Relaxed structures from a DFT study of N on C's site at the Si core of the 30° Shockley partial in SiC (F-43m)

They can include metastable forms and reference structures, such as a clean host or a free molecule. Learned potentials proposed many of the starting structures, and made any amorphous part.

The defect in the dipole's cell (C287NSi288, charge +2, net moment 1 μB), relaxed in r2SCAN:
576
Lattice="16.4965 -15.1155 0.7512 15.6266 15.1155 -0.6638 0 0 12.3218" pbc="T T T"
C 9.606 7.23 -0.272
Si 20.333 5.354 -0.164
C 20.321 7.227 -0.172
Si 11.403 7.851 -0.189
Si 22.089 7.862 -0.229
C 11.421 9.751 -0.171
Si 13.271 2.826 -0.089
Si 18.612 2.835 -0.074
C 13.222 4.712 -0.14
C 18.572 4.715 -0.121
Si 15.001 5.339 -0.12
C 14.985 7.225 -0.132
Si 16.764 7.852 -0.128
C 16.77 9.738 -0.105
Si 13.219 10.368 -0.11
Si 18.547 10.364 -0.124
C 18.567 12.248 -0.073
Si 11.667 0.301 0.043
Si 16.936 0.313 0.038
C 16.855 2.198 -0.05
C 13.265 12.264 -0.041
Si 15.069 12.897 -0.021
C 9.974 -0.362 0.116
Si 9.988 -2.25 0.229
Si 20.637 -2.193 0.189
C 22.52 -5.332 0.321
C 24.324 -2.757 0.342
Si 8.253 -4.813 0.365
Si 24.314 -4.692 0.391
C 8.273 -2.995 0.36
C 6.464 -5.394 0.452
Si 4.705 -2.234 0.547
Si 26.153 -2.196 0.643
C 4.733 -0.338 0.657
Si 3.047 0.319 0.743
C 31.678 -0.321 0.841
C 26.314 -0.294 0.928
Si 29.931 0.318 0.891
C 3.233 2.21 0.912
Si 5.058 2.82 0.974
Si 26.543 2.911 1.133
C 5.096 4.713 1.059
C 24.769 2.328 1.238
C 26.547 4.769 1.165
Si 6.903 5.316 1.191
Si 8.707 7.866 1.243
C 7.367 -0.502 1.259
C 8.784 2.145 1.318
C 10.524 4.702 1.33
Si 22.991 5.387 1.288
C 22.988 7.247 1.29
Si 10.564 2.809 1.386
Si 21.263 2.857 1.409
C 15.903 4.712 1.429
C 21.237 4.73 1.365
Si 12.312 5.334 1.383
Si 17.673 5.343 1.419
C 12.302 7.227 1.365
C 17.657 7.224 1.408
Si 14.091 7.851 1.405
Si 19.429 7.854 1.38
C 14.104 9.743 1.43
C 19.43 9.731 1.398
Si 15.892 10.369 1.446
C 23.133 -0.299 1.548
Si 24.76 0.516 1.452
C 14.181 2.196 1.476
C 19.52 2.206 1.469
Si 15.949 2.827 1.477
C 15.931 12.26 1.507
Si 17.72 12.895 1.495
C 12.526 -0.324 1.621
C 17.851 -0.316 1.591
Si 9 0.269 1.572
Si 14.279 0.311 1.586
Si 19.6 0.323 1.565
C 14.391 -12.901 1.684
Si 16.186 -12.269 1.667
C 16.228 -10.381 1.729
Si 18.019 -9.754 1.742
Si 16.221 -4.717 1.74
C 16.176 -2.832 1.691
Si 12.609 -2.208 1.708
Si 17.943 -2.203 1.69
Si 12.698 -9.727 1.778
C 12.691 -7.854 1.795
C 18.031 -7.863 1.765
Si 14.468 -7.226 1.765
Si 19.82 -7.239 1.802
C 14.447 -5.345 1.753
C 19.813 -5.344 1.784
Si 10.888 -4.731 1.816
Si 21.598 -4.717 1.834
C 10.855 -2.852 1.781
C 21.566 -2.818 1.772
Si 7.358 -2.303 1.84
Si 23.345 -2.18 1.808
C 23.414 -7.886 1.921
Si 9.137 -7.243 1.895
C 9.125 -5.38 1.907
C 25.218 -5.332 1.967
Si 5.575 -4.762 2.007
C 5.589 -2.893 2.036
Si 27.024 -4.735 2.11
Si 5.796 0.274 2.114
C 27.061 -2.833 2.182
Si 28.884 -2.221 2.258
C 2.186 -0.326 2.276
Si 0.442 0.316 2.324
C 29.018 -0.321 2.408
Si 27.302 0.339 2.49
C 5.987 2.153 2.505
C 27.378 2.231 2.639
Si 25.665 5.394 2.73
Si 7.816 2.743 2.782
Si 23.874 2.946 2.821
C 7.812 4.663 2.768
C 23.884 4.788 2.81
Si 9.605 5.318 2.843
C 9.606 7.228 2.81
Si 22.093 7.868 2.85
C 22.16 2.229 2.946
C 13.219 4.708 2.941
Si 20.337 5.356 2.916
C 14.986 7.225 2.949
C 20.324 7.231 2.907
Si 11.402 7.852 2.892
C 11.418 9.753 2.912
C 11.483 2.184 2.969
C 16.858 2.199 3.028
Si 13.265 2.82 2.994
Si 18.615 2.835 3.005
C 18.575 4.716 2.958
Si 15 5.337 2.962
Si 16.767 7.853 2.953
C 16.776 9.741 2.976
Si 13.216 10.369 2.972
Si 18.557 10.368 2.957
C 13.255 12.265 3.042
C 18.599 12.259 3.006
C 15.194 -0.319 3.132
C 20.496 -0.31 3.132
Si 11.584 0.303 3.135
Si 16.944 0.313 3.116
Si 22.215 0.348 3.067
Si 15.058 12.896 3.061
C 17.053 -12.904 3.197
Si 13.538 -12.257 3.248
Si 18.855 -12.275 3.211
C 13.512 -2.839 3.247
Si 15.272 -2.204 3.219
C 9.79 -0.343 3.217
C 13.567 -10.373 3.3
C 18.903 -10.384 3.283
Si 20.701 -9.765 3.339
Si 15.351 -9.744 3.279
C 15.355 -7.859 3.301
Si 11.805 -7.229 3.348
Si 17.137 -7.233 3.302
C 11.786 -5.356 3.34
C 17.121 -5.345 3.29
Si 13.554 -4.72 3.294
Si 18.902 -4.721 3.308
C 18.858 -2.831 3.254
Si 9.944 -2.218 3.314
Si 20.629 -2.2 3.273
C 10.032 -7.866 3.407
C 20.72 -7.866 3.357
Si 22.514 -7.245 3.434
C 22.52 -5.332 3.402
C 24.325 -2.758 3.42
C 6.457 -5.377 3.531
Si 8.218 -4.733 3.451
Si 24.314 -4.694 3.472
C 8.18 -2.818 3.451
Si 4.767 -2.243 3.623
Si 26.165 -2.205 3.718
C 4.945 -0.35 3.714
Si 3.146 0.303 3.805
C 31.647 -0.322 3.925
C 26.371 -0.311 4.002
Si 29.906 0.321 3.979
C 3.257 2.198 3.986
Si 5.072 2.809 4.047
Si 24.751 0.524 4.105
C 5.102 4.708 4.132
Si 26.545 2.912 4.212
C 26.548 4.771 4.247
C 24.778 2.331 4.335
Si 6.905 5.315 4.268
Si 8.707 7.867 4.323
C 8.75 2.127 4.418
C 10.517 4.693 4.413
C 21.235 4.731 4.447
Si 22.989 5.395 4.371
C 12.3 7.224 4.445
C 22.985 7.254 4.372
Si 10.551 2.795 4.474
Si 21.256 2.856 4.492
C 15.905 4.711 4.509
Si 12.309 5.329 4.464
Si 17.675 5.341 4.499
C 17.657 7.223 4.489
Si 14.09 7.85 4.485
Si 19.43 7.852 4.461
C 14.104 9.742 4.509
C 19.428 9.728 4.482
Si 15.892 10.369 4.525
C 23.19 -0.277 4.629
Si 14.284 0.31 4.648
C 14.185 2.196 4.554
C 19.512 2.206 4.552
Si 15.952 2.827 4.557
C 15.932 12.26 4.581
Si 17.722 12.896 4.566
Si 16.182 -12.267 4.75
C 12.533 -0.327 4.669
C 17.84 -0.318 4.674
Si 19.584 0.322 4.652
C 14.39 -12.9 4.77
C 16.227 -10.379 4.81
Si 18.017 -9.75 4.823
C 18.031 -7.86 4.846
Si 14.468 -7.226 4.847
C 14.446 -5.345 4.836
Si 16.22 -4.718 4.822
C 10.857 -2.857 4.836
C 16.173 -2.833 4.774
Si 12.61 -2.21 4.775
Si 17.938 -2.204 4.772
Si 8.928 0.262 4.824
Si 12.698 -9.727 4.858
C 12.691 -7.853 4.878
Si 19.82 -7.237 4.883
C 19.814 -5.342 4.865
Si 10.889 -4.734 4.882
Si 21.601 -4.712 4.915
C 21.573 -2.811 4.852
Si 23.358 -2.164 4.889
C 23.415 -7.887 5
Si 9.136 -7.244 4.955
C 9.126 -5.383 4.953
C 25.216 -5.331 5.048
Si 5.573 -4.769 5.1
C 5.577 -2.903 5.149
Si 7.336 -2.296 5.102
Si 27.021 -4.73 5.195
C 27.052 -2.824 5.273
Si 28.874 -2.214 5.343
C 2.197 -0.323 5.319
Si 0.448 0.316 5.379
Si 5.72 0.291 5.367
C 28.985 -0.313 5.503
Si 27.246 0.352 5.599
C 5.954 2.178 5.603
C 7.339 -0.49 5.682
C 27.37 2.237 5.726
C 7.806 4.672 5.85
Si 25.659 5.398 5.807
Si 7.796 2.758 5.873
Si 23.878 2.922 5.898
C 23.882 4.78 5.887
Si 9.603 5.32 5.924
C 9.606 7.23 5.89
Si 22.091 7.86 5.932
C 11.5 2.186 6.047
C 22.158 2.227 6.024
C 13.223 4.712 6.021
C 18.574 4.714 6.041
Si 15.002 5.338 6.041
Si 20.336 5.352 5.997
C 14.986 7.225 6.029
C 20.323 7.226 5.99
Si 11.402 7.853 5.972
Si 16.765 7.852 6.033
C 11.42 9.754 5.991
Si 18.548 10.363 6.037
Si 22.237 0.347 6.132
C 16.857 2.198 6.113
Si 13.272 2.826 6.072
Si 18.615 2.834 6.089
C 16.77 9.737 6.056
Si 13.218 10.37 6.051
C 18.568 12.247 6.088
C 13.262 12.266 6.118
Si 15.066 12.898 6.138
C 15.177 -0.318 6.215
C 20.5 -0.305 6.196
Si 11.668 0.301 6.204
Si 16.935 0.312 6.198
C 17.057 -12.904 6.273
Si 13.532 -12.258 6.331
Si 18.86 -12.276 6.286
C 13.502 -2.834 6.328
C 18.857 -2.83 6.333
Si 15.265 -2.203 6.3
Si 20.627 -2.194 6.349
C 9.975 -0.362 6.277
C 13.566 -10.373 6.382
C 18.904 -10.384 6.358
Si 20.703 -9.769 6.416
Si 15.35 -9.745 6.36
C 15.355 -7.86 6.382
C 20.72 -7.869 6.436
Si 11.8 -7.225 6.429
Si 17.137 -7.233 6.383
C 11.777 -5.349 6.422
C 17.122 -5.346 6.37
Si 13.548 -4.717 6.375
Si 18.902 -4.72 6.388
Si 9.989 -2.25 6.39
C 10.024 -7.851 6.488
Si 22.515 -7.247 6.514
C 22.518 -5.334 6.483
Si 8.253 -4.813 6.526
C 8.274 -2.995 6.521
C 24.318 -2.76 6.501
C 6.465 -5.395 6.613
Si 24.312 -4.691 6.553
Si 4.706 -2.234 6.707
Si 26.144 -2.178 6.809
C 4.733 -0.338 6.818
Si 3.047 0.319 6.903
C 31.672 -0.32 6.998
Si 29.923 0.321 7.049
C 26.288 -0.276 7.104
C 3.234 2.21 7.073
Si 5.058 2.82 7.135
C 5.097 4.714 7.22
Si 26.526 2.911 7.287
C 26.545 4.772 7.325
C 7.367 -0.502 7.42
C 24.752 2.357 7.422
Si 6.903 5.317 7.352
Si 22.992 5.391 7.446
Si 8.707 7.869 7.404
C 8.784 2.145 7.479
Si 10.565 2.809 7.547
C 10.524 4.702 7.491
C 21.239 4.73 7.531
Si 12.312 5.334 7.543
C 12.303 7.228 7.525
C 22.987 7.251 7.458
Si 19.43 7.854 7.54
C 14.182 2.196 7.637
C 19.524 2.205 7.638
Si 15.95 2.827 7.639
Si 21.268 2.855 7.569
C 15.904 4.712 7.59
Si 17.674 5.342 7.58
C 17.658 7.224 7.569
Si 14.091 7.852 7.566
C 14.104 9.744 7.59
C 19.43 9.731 7.559
Si 15.892 10.37 7.606
C 23.089 -0.305 7.672
Si 9 0.269 7.733
Si 14.28 0.311 7.748
Si 19.596 0.32 7.724
Si 24.721 0.537 7.743
C 15.931 12.261 7.666
Si 17.72 12.895 7.655
Si 16.185 -12.269 7.83
C 12.526 -0.324 7.783
C 17.848 -0.317 7.753
C 14.39 -12.901 7.85
C 16.228 -10.381 7.89
Si 18.019 -9.754 7.903
Si 12.696 -9.727 7.935
C 18.031 -7.863 7.927
Si 14.468 -7.227 7.925
C 14.447 -5.345 7.914
C 19.811 -5.346 7.945
Si 16.221 -4.718 7.901
C 10.856 -2.852 7.942
C 16.174 -2.832 7.853
C 21.557 -2.822 7.932
Si 12.61 -2.208 7.869
Si 17.941 -2.203 7.85
C 12.691 -7.853 7.956
Si 19.819 -7.24 7.963
Si 10.889 -4.731 7.976
Si 21.596 -4.717 7.994
Si 7.359 -2.303 8.001
Si 23.33 -2.166 7.954
C 23.414 -7.885 8.082
Si 9.137 -7.242 8.055
C 9.125 -5.379 8.069
C 25.218 -5.328 8.128
Si 5.575 -4.763 8.168
C 5.589 -2.893 8.197
Si 27.024 -4.728 8.271
C 27.06 -2.824 8.345
Si 5.796 0.274 8.274
Si 28.884 -2.217 8.418
C 2.185 -0.325 8.435
Si 0.441 0.317 8.483
C 29.022 -0.318 8.569
Si 27.301 0.328 8.653
C 5.987 2.153 8.666
C 27.357 2.229 8.806
Si 7.816 2.743 8.942
C 7.812 4.664 8.929
Si 25.666 5.397 8.883
Si 23.879 2.96 8.962
C 23.886 4.789 8.986
Si 9.605 5.318 9.004
C 9.607 7.229 8.97
Si 22.092 7.871 9.012
C 11.483 2.184 9.13
C 22.186 2.228 9.124
C 13.219 4.708 9.101
C 18.575 4.717 9.12
Si 15 5.337 9.122
Si 20.336 5.357 9.076
C 14.986 7.225 9.109
C 20.324 7.232 9.07
Si 11.402 7.853 9.052
Si 16.766 7.854 9.113
C 16.776 9.742 9.136
C 11.419 9.754 9.071
Si 13.217 10.37 9.132
Si 18.557 10.369 9.117
Si 22.219 0.335 9.217
C 16.859 2.199 9.192
Si 13.265 2.82 9.155
Si 18.615 2.836 9.168
C 13.257 12.266 9.201
C 18.598 12.259 9.166
Si 15.059 12.897 9.221
C 15.195 -0.319 9.295
C 20.493 -0.307 9.295
Si 11.585 0.303 9.297
Si 16.946 0.314 9.279
C 17.054 -12.903 9.359
Si 13.532 -12.257 9.41
Si 18.856 -12.274 9.372
C 18.903 -10.383 9.444
Si 15.35 -9.745 9.44
C 13.513 -2.839 9.408
C 18.857 -2.83 9.416
Si 15.272 -2.204 9.381
Si 20.628 -2.197 9.433
C 9.791 -0.343 9.378
C 13.563 -10.374 9.461
Si 20.702 -9.764 9.5
C 15.354 -7.859 9.462
C 20.721 -7.864 9.518
Si 11.805 -7.229 9.508
Si 17.137 -7.233 9.463
C 11.786 -5.356 9.502
C 17.121 -5.345 9.451
Si 13.554 -4.72 9.455
Si 18.902 -4.72 9.468
Si 9.944 -2.218 9.475
C 10.033 -7.865 9.569
Si 22.516 -7.242 9.595
C 22.522 -5.327 9.562
Si 8.218 -4.732 9.613
Si 24.316 -4.684 9.631
C 8.18 -2.818 9.613
C 24.329 -2.742 9.577
C 6.456 -5.375 9.694
Si 4.767 -2.242 9.783
Si 26.173 -2.189 9.886
C 4.944 -0.35 9.874
Si 3.145 0.304 9.965
C 31.652 -0.321 10.086
Si 29.912 0.32 10.139
Si 24.772 0.525 10.105
C 3.257 2.198 10.147
C 26.41 -0.292 10.203
Si 5.072 2.809 10.208
C 5.102 4.709 10.292
Si 26.559 2.914 10.372
C 26.536 4.759 10.407
Si 6.905 5.316 10.429
N 24.786 2.348 10.485
Si 22.985 5.399 10.532
C 22.985 7.254 10.536
Si 8.707 7.869 10.483
C 8.75 2.127 10.579
Si 10.551 2.795 10.634
C 10.517 4.693 10.574
C 21.235 4.733 10.609
Si 12.309 5.329 10.624
C 12.301 7.224 10.605
C 17.656 7.224 10.649
Si 14.09 7.85 10.646
Si 19.428 7.853 10.621
C 19.427 9.729 10.643
C 14.184 2.196 10.715
C 19.518 2.207 10.715
Si 15.95 2.827 10.717
Si 21.258 2.86 10.651
C 15.904 4.712 10.67
Si 17.673 5.343 10.66
C 14.104 9.742 10.669
Si 15.892 10.369 10.685
C 15.933 12.261 10.741
Si 17.723 12.896 10.727
C 12.534 -0.327 10.83
C 17.846 -0.316 10.84
C 23.219 -0.244 10.789
Si 14.284 0.31 10.81
Si 19.593 0.323 10.814
C 14.388 -12.9 10.929
Si 16.183 -12.267 10.91
C 16.174 -2.833 10.936
Si 12.61 -2.211 10.936
Si 17.941 -2.203 10.934
C 16.227 -10.378 10.971
Si 12.698 -9.731 11.018
Si 18.018 -9.749 10.983
C 12.688 -7.857 11.039
C 18.032 -7.859 11.007
Si 14.467 -7.229 11.008
Si 19.822 -7.235 11.044
C 14.446 -5.347 10.997
C 19.818 -5.337 11.026
Si 10.889 -4.734 11.043
Si 16.22 -4.718 10.983
C 10.857 -2.857 10.997
C 21.582 -2.799 11.011
Si 23.37 -2.144 11.047
Si 8.928 0.262 10.985
Si 9.136 -7.244 11.117
C 9.126 -5.383 11.115
Si 21.606 -4.705 11.075
C 23.415 -7.886 11.161
C 25.218 -5.328 11.208
Si 5.572 -4.767 11.261
C 5.576 -2.902 11.31
Si 7.336 -2.296 11.263
Si 27.024 -4.732 11.354
C 27.06 -2.829 11.432
Si 28.882 -2.214 11.505
C 2.198 -0.323 11.48
Si 0.45 0.316 11.541
Si 5.719 0.291 11.528
C 29.008 -0.314 11.67
Si 27.273 0.335 11.749
C 7.339 -0.49 11.843
C 5.954 2.178 11.764
C 27.354 2.23 11.878
Si 7.796 2.758 12.033
C 7.806 4.672 12.01
C 23.893 4.763 12.037
Si 25.664 5.399 11.972
Si 23.882 2.922 12.065
Si 9.603 5.32 12.085
C 11.499 2.186 12.208
C 22.176 2.231 12.176
Si 22.26 0.355 12.288
C 17.058 -12.904 12.433
Si 18.86 -12.275 12.446
C 15.178 -0.318 12.377
C 20.523 -0.302 12.366
Si 13.532 -12.258 12.488
C 13.564 -10.375 12.542
C 18.905 -10.384 12.518
Si 15.351 -9.745 12.521
C 15.355 -7.86 12.543
Si 17.138 -7.232 12.544
C 17.124 -5.344 12.531
Si 13.548 -4.717 12.536
Si 18.905 -4.718 12.549
C 13.502 -2.835 12.489
C 18.864 -2.827 12.495
Si 15.266 -2.203 12.461
Si 20.704 -9.768 12.577
C 10.024 -7.854 12.648
C 20.721 -7.868 12.597
Si 11.801 -7.226 12.59
C 11.777 -5.35 12.583
Si 22.515 -7.246 12.674
